compound  space group  functional  tuned share of exact exchange at short range [%]  spread of the Wannier function that it's tuned on [Å²]
lead metagermanate (PbGeO3)  R-3  an optimally tuned hybrid (PBE-based)  24.5  0.99
lutetium oxysulfide (Lu2O2S)  P-3m1  an optimally tuned hybrid (PBE-based)  33.8  2.11
GeSi2O6  C2  an optimally tuned hybrid (PBE-based)  35.0  1.43
zinc aluminate spinel  Fd-3m  an optimally tuned hybrid (PBE-based)  33.9  0.84
ScGaO3  C2/m  an optimally tuned hybrid (PBE-based)  28.2  0.95
wurtzite-kesterite ZnAg2SiS4  -  an optimally tuned hybrid (PBE-based)  30.2  2.26
BeCdSe2  Pna2_1  an optimally tuned hybrid (PBE-based)  35.9  2.77
Li3AsO4  Pmn21  an optimally tuned hybrid (PBE-based)  33.7  1.88
hafnon (hafnium silicate)  -  an optimally tuned hybrid (PBE-based)  31.9  0.98
4H-zinc sulphide  -  an optimally tuned hybrid (PBE-based)  32.5  2.01
NaInC2O6  R-3  an optimally tuned hybrid (PBE-based)  33.1  1.90
CdHgMg2Te4  I-42m  an optimally tuned hybrid (PBE-based)  38.4  3.09
BaSF  C2/m  an optimally tuned hybrid (PBE-based)  37.1  4.17
Zn3Mo2O9  P21/m  an optimally tuned hybrid (PBE-based)  23.9  1.03
OsAsP  P2/m  an optimally tuned hybrid (PBE-based)  8.0  2.59
I-copper tungsten selenide  -  an optimally tuned hybrid (PBE-based)  23.8  2.72